the BaSbCl (010) surface (space group Cc, #9) (5.3 Å film) was studied in PET-OMAD-S (machine-learned potential) (remark: doubtful: the cells may differ in a second way, such as a distortion that only some of them made, so their differences needn't come from the stated change), where its surface energy per unit area equals -0.08 J m-2.
Cs₂MgCdBr₆ (space group P3̄m1, #164) was studied in PET-MAD-S 1.6+D3(BJ) (machine-learned potential), where its K_0 equals 16 GPa.
W on the Hf site (WHf) in HfTa₂C₃ (space group P3̄m1, #164) (1 in 4) was studied in optB88-vdW, where its DOS within ~0.4 eV of E_F equals 0.307 states/eV per atom.
In the lab, bulk LiNbO3 (R3c) shows a smallest direct gap of 3.9 eV (single crystal, 298 K, direct transition). the ilmenite-type lithium niobate (101̄1) surface (space group R3̄, #148) (8.7 Å film) was studied in DFT-PBE, where its computed minimum direct band gap equals 3.759 eV.
The (11-20) surface of Ga4P2AsSb (space group R3m) (4.1 Å film) was studied in DFT-r2SCAN, where its mean distance to the closest neighbouring atom equals 2.346 Å, its film thickness (nucleus to nucleus) equals 3.041 Å and its minimum interatomic distance equals 2.284 Å.
Within DFT-PBE, In₅Ga₂AlSb₈ (space group Amm2, #38) is found to have a K_0 of 40 GPa.
Experiment gives bulk KF (Fm-3m) a band gap of 10.5 eV. A (001)-oriented surface of KF (potassium fluoride) (space group Fm3̄m, #225) (21.3 Å film) was studied in DFT-PBEsol, where its computed band gap equals 5.32 eV.
Within DFT-r2SCAN, Si substituting for N in a sheet of BN (1 in 16) is found to have a net spin magnetisation per cell of 1 μ_B and a largest atomic spin magnetic moment of 0.276 μ_B.
WReS2TeSe (space group Pm) was studied in PBE+D3(BJ), where its density equals 9.127 g/cm3, its mean distance to the closest neighbouring atom equals 2.470 Å, its unit-cell parameter a equals 5.642 Å, its unit-cell edge length b equals 3.221 Å, its c-axis length equals 12.83 Å and its conventional unit cell angle β equals 90.87 degrees.
Within PW91, Ga on the Cd site (GaCd) (site 3 of 3) in Cd₃ZnSeTe₃ (space group R3m, #160) (1 in 12) (remark: doubtful: it includes the strain energy of another functional's geometry) is found to have a substitutional energy of 0.78 eV.
Within PBE+D3(BJ), a sheet of HfSeS (space group Cm) (2 layers) is found to have a conduction band minimum below the vacuum level of 5.09 eV.
Experimentally, SiO2 (quartz, P3121) has a mean surface energy of 0.78 J/m² (powder). Within PBEsol+D3(BJ), the α-quartz silica (0001) surface (space group P3₁21, #152) (9.2 Å film) (remark: doubtful: it includes the strain energy of another functional's geometry) is found to have a surface energy per unit area of 2.44 J m-2.
Within optB88-vdW, a sheet of TiZrNTe2 (space group R3m) (1 layer) (remark: doubtful) is found to have a work function of 3.92 eV.
the rhombohedral aluminum carbide (112̄0) surface (8.3 Å film) was studied in DFT (LDA), where its surface energy per unit area equals 2.10 J m-2.
Within DFT (LDA), a neutral Ti vacancy defect (VTi) in TiMoN₂ (space group P6̄m2, #187) (36-atom cell) is found to have a DOS within ~0.4 eV of E_F of 0.313 states/eV per atom.
Within r²SCAN+D3(BJ), Hf2SSe2Te (space group P3m1) is found to have a formation energy per atom of -1.49 eV atom⁻¹.
Within DFT-PBE, a free-standing 2D crystal of 3R-tantalum disulfide (2 layers) is found to have a DOS within ~0.2 eV of E_F of 0.727 states/eV per atom.
Within r²SCAN+rVV10, the In₄N₃Cl₃ (010) surface (space group Cm, #8) (7.6 Å film) (remark: doubtful: it includes the strain energy of another functional's geometry) is found to have a surface energy per unit area of 0.51 J m-2.
A sheet of InGa3Se4 (space group Cm) (1 layer) was studied in DFT (LDA) (remark: doubtful: it includes the strain energy of another functional's geometry), where its formation energy per atom equals -0.49 eV atom⁻¹.
Within DFT (LDA), Sr₂Bi₂O₄BrCl (space group Amm2, #38) is found to have a computed band gap of 3.11 eV.
Measurements on bulk ZnSnO3 (R3c) find a band gap of 3.4 eV. Within DFT (LDA), the LiNbO3-type zinc metastannate (112̄0) surface (space group R3c, #161) (10.7 Å film) is found to have a computed band gap of 0.74 eV.
The (010) surface of HfZrSi2 (space group P21/m) (7.6 Å film) was studied in DFT-PBE, where its mean distance to the closest neighbouring atom equals 2.552 Å, its film thickness (nucleus to nucleus) equals 5.828 Å and its minimum interatomic distance equals 2.413 Å.
Experimentally, bulk AlAs (F-43m) has a band gap of 2.16 eV (298 K). Within PBE0@PBE, the WZ aluminum arsenide (112̄0) surface (6.0 Å film) is found to have a computed band gap of 2.29 eV.
The (100) surface of Mg5S3Te2 (space group I-4m2) (6.4 Å film) was studied in DFT-PBEsol, where its surface energy per unit area equals 0.56 J m-2.
Within DFT (LDA), the (100) surface of GaAl2P3 (space group I-4m2) (7.7 Å film) (remark: doubtful: it includes the strain energy of another functional's geometry) is found to have a surface energy per unit area of 1.08 J m-2.
beta-stannous fluoride (space group P2₁2₁2₁, #19) was studied in GLLB-SC, where its computed band gap equals 5.04 eV.
Sb on the Mo site (SbMo) in Ta₂Mo₂CN (space group I4̄m2, #119) (1 in 10) was studied in DFT-PBEsol, where its DOS within ~0.4 eV of E_F equals 0.487 states/eV per atom.
NiAl5 (space group Cmmm) was studied in DFT-PBE, where its formation energy per atom equals -0.15 eV atom⁻¹.
Mg₄ZnO₅ (space group Immm, #71) was studied in DFT-r2SCAN, where its formation energy per atom equals -2.69 eV atom⁻¹.
Within WC, the (100) surface of PtNiGe2 (space group Pmn21) (7.2 Å film) is found to have a work function of 4.75 eV.
TiRuGe2O8 (space group Imm2) was studied in SevenNet-0 (machine-learned potential), where its formation energy per atom equals -1.79 eV atom⁻¹.
Laves phase KBi₂ was studied in DFT-PBEsol (remark: doubtful: the k-mesh, or the interpolation on it, may be too coarse), where its DOS within ~0.4 eV of E_F equals 0.291 states/eV per atom.